DFT results

compound & space group & method & calculated band gap [eV] \\
\hline
BeZnSeTe & R3m & evGW0@r²SCAN & 3.0 \\
Hg2PoTe & P4/mmm & HSE06 hybrid DFT & 0.0 \\